With binary-encounter-Bethe (BEB) theory on Hartree-Fock orbitals with an ωB97M-V threshold, we obtain for gaseous MnCp(CO)2(CNMe) (name: dicarbonyl(cyclopentadienyl)(methyl isocyanide)manganese) (remark: not checked against measurements; its ionization threshold is unsure) a total electron-impact ionization cross section at the peak of 25.2 Å² and an electron ionization (EI) cross-section peak energy of 86 eV.
With binary-encounter-Bethe (BEB) theory on G0W0 levels//ωB97X-D3(BJ), we obtain for gaseous IrH(CO)2 (name: dicarbonylhydridoiridium) (remark: not checked against measurements) a total electron-impact ionization cross section at the peak of 13.8 Å² and an electron ionization (EI) cross-section peak energy of 78 eV.
With binary-encounter-Bethe (BEB) theory on G0W0 levels//ωB97X-D3(BJ), we obtain for gaseous CrO3 (name: chromium trioxide) (remark: not checked against measurements) a total electron-impact ionization cross section at the peak of 7.83 Å² and an electron ionization (EI) cross-section peak energy of 102 eV.
Calculations on gaseous InClBr (name: bromochloroindium) with binary-encounter-Bethe (BEB) theory on Hartree-Fock orbitals with an ωB97M-V threshold (remark: this method missed its lab check) yield a total electron-impact ionization cross section at the peak of 10.9 Å².
With binary-encounter-Bethe (BEB) theory on G0W0 levels//ωB97X-D3(BJ), we obtain for gaseous BHI (name: hydridoiodoboron) (remark: this method missed its lab check) a total electron-impact ionization cross section at the peak of 8.01 Å².
Calculations on gaseous Sb(OMe) (name: methoxoantimony) with binary-encounter-Bethe (BEB) theory on G0W0 levels//ωB97X-D3(BJ) (remark: this method missed its lab check) yield a total electron-impact ionization cross section at the peak of 9.69 Å².
Calculations on gaseous PF5 (name: phosphorus pentafluoride) with binary-encounter-Bethe (BEB) theory on Hartree-Fock orbitals with an ωB97M-V threshold (remark: this method missed its lab check; its ionization threshold is unsure) yield a total electron-impact ionization cross section at the peak of 6.78 Å².
With binary-encounter-Bethe (BEB) theory on G0W0 levels//ωB97X-D3(BJ), we obtain for gaseous Rh(OH)3 (name: trihydroxorhodium) (remark: not checked against measurements) a total electron-impact ionization cross section at the peak of 12.3 Å² and an electron ionization (EI) cross-section peak energy of 88 eV.
With binary-encounter-Bethe (BEB) theory on G0W0 levels//ωB97X-D3(BJ), we obtain for gaseous LaCl3(NMe3) (name: trichloro(trimethylamine)lanthanum) (remark: not checked against measurements) a total electron-impact ionization cross section at the peak of 27.0 Å² and an electron ionization (EI) cross-section peak energy of 70 eV.
With binary-encounter-Bethe (BEB) theory on Hartree-Fock orbitals with an ωB97M-V threshold, we obtain for gaseous YEt2(OH) (name: diethyl(hydroxo)yttrium) (remark: not checked against measurements) a total electron-impact ionization cross section at the peak of 17.9 Å² and an electron ionization (EI) cross-section peak energy of 74 eV.
With binary-encounter-Bethe (BEB) theory on G0W0 levels//ωB97X-D3(BJ), we obtain for gaseous Sc(NMe2)3 (name: tris(dimethylamido)scandium) (remark: not checked against measurements) a total electron-impact ionization cross section at the peak of 31.1 Å² and an electron ionization (EI) cross-section peak energy of 72 eV.
Calculations on gaseous AlMe2(hmds) (name: (bis(trimethylsilyl)amido)dimethylaluminium) with binary-encounter-Bethe (BEB) theory on G0W0 levels//ωB97X-D3(BJ) (remark: this method missed its lab check) yield a total electron-impact ionization cross section at the peak of 38.1 Å².
Calculations on gaseous ZrF4(NMe3) (name: tetrafluoro(trimethylamine)zirconium) with binary-encounter-Bethe (BEB) theory on G0W0 levels//ωB97X-D3(BJ) (remark: not checked against measurements) yield a total electron-impact ionization cross section at the peak of 18.9 Å² and an electron ionization (EI) cross-section peak energy of 96 eV.
Calculations on gaseous ZnCl(iPr-amd) (name: chloro(N,N'-diisopropylacetamidinato)zinc) with binary-encounter-Bethe (BEB) theory on G0W0 levels//ωB97X-D3(BJ) (remark: this method missed its lab check) yield a total electron-impact ionization cross section at the peak of 32.3 Å².
With binary-encounter-Bethe (BEB) theory on G0W0 levels//ωB97X-D3(BJ), we obtain for gaseous InF3(py) (name: trifluoro(pyridine)indium) (remark: this method missed its lab check) a total electron-impact ionization cross section at the peak of 19.5 Å².
With binary-encounter-Bethe (BEB) theory on G0W0 levels//ωB97X-D3(BJ), we obtain for gaseous TeS (name: tellurium monosulfide) (remark: this method missed its lab check) a total electron-impact ionization cross section at the peak of 9.57 Å².